{"compound": "alpha-Al2O3", "system": "Mg_Al–Ge_Al pair, in its lowest form at each charge", "method": "r2SCAN meta-GGA", "remark": "not checked against measurements", "defect relaxation volume for q = 0 [Å^3]": 5.3, "dE_f/dε for biaxial strain in the (001) plane, tension positive, q = 0 [meV/%]": -145, "dE_f/dε (uniaxial stress ∥ [100], tensile ε > 0, q = 0) [meV/%]": -51}
{"compound": "AlN", "system": "Li_Al–Ge_Al pair, in its lowest form at each charge", "method": "DD-r2SCAN", "remark": "not checked against measurements", "defect relaxation volume for q = 0 [Å^3]": 3.5, "dE_f/dε for biaxial strain in the (001) plane, tension positive, q = 0 [meV/%]": -108, "lowest slope of formation energy vs. tensile strain among defect orientations, uniaxial stress along [100], charge 0 [meV/%]": -40, "maximum ∂E_form/∂ε over orientations, uniaxial tension along [100] with lateral relaxation, charge state 0 [meV/%]": -38}
{"compound": "α-quartz SiO2", "space_group": "P3221, no. 154", "system": "F_O–Al_Si pair, in its lowest form at each charge", "method": "HSEsol", "remark": "not checked against measurements", "defect relaxation volume for q = 0 [Å^3]": 9.3, "dE_f/dε for biaxial strain in the (001) plane, tension positive, q = 0 [meV/%]": -35, "lowest slope of formation energy vs. tensile strain among defect orientations, uniaxial stress along [100], charge 0 [meV/%]": -28, "maximum ∂E_form/∂ε over orientations, uniaxial tension along [100] with lateral relaxation, charge state 0 [meV/%]": 0}
{"compound": "o-HfO2", "space_group": "Pca21, no. 29", "system": "Y_Hf–Sr_Hf pair, in its lowest form at each charge", "method": "r2SCAN meta-GGA", "remark": "not checked against measurements", "ΔV_rel (q = -1, EF = EV) [Å^3]": 20.5, "relaxation volume ΔV_rel of the -1 charge state, Fermi energy at the conduction band edge [Å^3]": 18.7, "dΔE_f/dε for (001) in-plane biaxial strain (positive in tension), q = -1, εF = 0 at the VBM [meV/%]": -330, "first derivative of the defect formation energy with respect to tensile strain, [100] uniaxial stress, q = -1, Fermi level pinned at the top of the valence band [meV/%]": -109}